With DFT-r2SCAN, we obtain for NaSbV4O12 [P-1, No. 2] (remark: doubtful: it includes the strain energy of another functional's geometry) a ΔE_f of -2.36 eV per atom.

Calculations on lanthanum lutetium scandium oxide (La3LuSc2O9) [P3m1, No. 156] with DFT-r2SCAN yield a ΔE_f of -3.66 eV per atom.

Calculations on K2HgSnSe4 [I-42m] with SevenNet-l3i5 (machine-learned potential) yield a ΔE_f of -0.74 eV per atom.

With DFT-r2SCAN, we obtain for tungsten molybdenum titanium carbide (WMo3TiC5) [Amm2, No. 38] a ΔE_f of -0.20 eV per atom.

Calculations on the Rh-Cu-Al compound Rh4CuAl5 [P4/mmm, No. 123] with rSCAN (remark: doubtful: it includes the strain energy of another functional's geometry) yield a ΔE_f of -0.95 eV per atom.

Calculations on YNi4Ga2Al [R-3m] with DFT-PBEsol yield a ΔE_f of -0.53 eV per atom.

With PET-OMAD-S (machine-learned potential), we obtain for BaAg2GeSe2Te2 [Fmm2, No. 42] a ΔE_f of -0.56 eV per atom.

With DFT-PBEsol, we obtain for TaSi3C2Ge2 [P-4m2] a ΔE_f of 0.14 eV per atom.

With SevenNet-0+D3(BJ) (machine-learned potential), we obtain for MgSc2O4 [Cmce] a ΔE_f of -3.22 eV per atom.

Calculations on Li2SnGeS4 [Cm, No. 8] with PET-OMat-S (machine-learned potential) yield a ΔE_f of -0.79 eV per atom.

With OFR2, we obtain for thallium selenide (Tl2Se5) [C2/m, No. 12] (remark: doubtful: it includes the strain energy of another functional's geometry) a ΔE_f of -0.18 eV per atom.

Calculations on potassium magnesium copper sulfide (KMgCuS2) [P2/c, No. 13] with PBEsol+D3(BJ) (remark: doubtful: it includes the strain energy of another functional's geometry) yield a ΔE_f of -1.06 eV per atom.